- Ba6MgZnS8 (No. 155): DFT (r2SCAN) energy of formation -2.1 eV per atom
- LaIrIn3 (No. 107): DFT (r2SCAN) (remark: doubtful: it relaxed to a cell whose proportions differ from the given one's by over 8%) density of states within about 0.2 eV of the Fermi level 0.567 states/eV per atom
- Ba2YAgO4 (No. 123): MACE-MPA-0+D3(BJ) (machine-learned potential) energy of formation -2.5 eV per atom
- HfMoNi6 (No. 187): DFT-PBEsol energy of formation -0.3 eV per atom
- Zn3Al (Pm-3m): DFT (r2SCAN) volume 15 Å³ per atom
- NbTi3C2N2 (I4/mmm): DFT-PBEsol (remark: without LO-TO splitting) top optical phonon 662 cm⁻¹
- ordered ZrS1.25Te0.75 (No. 156): optB88-vdW density of states within about 0.4 eV of the Fermi level 0.363 states/eV per atom
- Al3As2Bi (No. 156): PET-OMat-S+D3(BJ) (machine-learned potential) energy of formation -0.1 eV per atom
- Sc6CuP2 (No. 189): N12 net moment 0.0 μB per atom
- MoAg2 (No. 166): DFT (r2SCAN) energy of formation 0.4 eV per atom
- Ba2ScBiO6 (No. 148): DFT (r2SCAN) (remark: doubtful; without LO-TO splitting) top optical phonon 713 cm⁻¹
- CdSnGe2O6 (R3), on the lattice of MgSnGe2O6: DFT (r2SCAN) theoretical band gap 2.0 eV
- Ni6AlAs (P4/mmm): DFT-PBEsol energy of formation -0.4 eV per atom
- MgZnCd2Te4 (No. 8), (010) in-plane biaxial strain of -3%: DFT (r2SCAN) (remark: without LO-TO splitting) top optical phonon 269 cm⁻¹
- ScPtP (No. 216): WC (remark: doubtful: the gap is so narrow that the bands may be inverted) hole mass (harmonic mean over directions) 0.109 m_e
- RbAuC2 (No. 123), [001] axis strained uniaxially by -3%: rMGGAC theoretical band gap 2.1 eV
- WRuAg2 (No. 119): hybrid DFT (HSE06) (remark: without LO-TO splitting) top optical phonon 213 cm⁻¹
- Co3Rh (No. 221): DFT (r2SCAN) net moment 1.7 μB per atom
- NaRhS2 (No. 164), [11-20] axis strained uniaxially by +1%: DFT (r2SCAN) lattice constant a 3.602 Å, lattice constant c 6.317 Å, density 4.417 g/cm³, mean distance to the nearest neighbour 2.515 Å, shortest distance from S to its first shell of neighbours 2.399 Å, longest distance from S to its first shell of neighbours 2.407 Å
- SrLiCu2 (No. 166): DFT-PBEsol resistivity times mean free path, ρλ (in the basal plane) 14.80 10⁻¹⁶ Ω m², resistivity times mean free path, ρλ (along c) 22.81 10⁻¹⁶ Ω m², Poisson's ratio (Hill average) 0.273, longitudinal speed of sound in a polycrystal 3.879 km/s, transverse speed of sound in a polycrystal 2.168 km/s, elastic Debye temperature 262.4 K
- RbNaAg2Se2 (P-3m1): DFT-PBEsol bulk modulus 33 GPa
- AgSnGaF6 (P312), -3% biaxial strain in the (11-20) plane: DFT (r2SCAN) (remark: without LO-TO splitting) top optical phonon 522 cm⁻¹
- Pb2Sn2HgSe5 (Cm), on the lattice of Pb2Sn2HgS5: PET-MAD-S 1.6 (machine-learned potential) (remark: without LO-TO splitting) top optical phonon 227 cm⁻¹
- ZnPd5Al4 (No. 123): DFT (r2SCAN) density 8.276 g/cm³, mean distance to the nearest neighbour 2.626 Å, lattice constant a 3.043 Å, lattice constant c 15.29 Å, mean distance from the Zn site to its 14 nearest neighbours 2.827 Å